Computed values

ordered Zr0.25Ti0.75Si [Pm, #6] by DFT (PBE) → min. Ti–1NN distance 2.575 Å, distance from Ti to its farthest first-shell neighbor 2.863 Å
HfTiO4 [Pc] by DFT (PBEsol) → min. Ti–1NN distance 1.832 Å, distance from Ti to its farthest first-shell neighbor 2.172 Å
ordered TiS1.75Te0.25 [Pm, #6] by PBE+D3(BJ) → min. Ti–1NN distance 2.339 Å, distance from Ti to its farthest first-shell neighbor 2.487 Å
Na2NiO4Ti [P2/m, #10] by DFT (PBE) → min. Ti–1NN distance 1.969 Å, distance from Ti to its farthest first-shell neighbor 2.030 Å
CN2Ti2V [C2/m, #12] by DFT (PBEsol) → min. Ti–1NN distance 2.081 Å, distance from Ti to its farthest first-shell neighbor 2.117 Å
TiIrCo2Si4 [Pm] by DFT (PBEsol) → min. Ti–1NN distance 2.505 Å, distance from Ti to its farthest first-shell neighbor 2.792 Å
HMoTi [Cm, #8] by DFT (PBEsol) → min. Ti–1NN distance 1.887 Å, distance from Ti to its farthest first-shell neighbor 1.887 Å
N2OSiTi [Cc, #9] by DFT (PBEsol) → min. Ti–1NN distance 1.810 Å, distance from Ti to its farthest first-shell neighbor 1.925 Å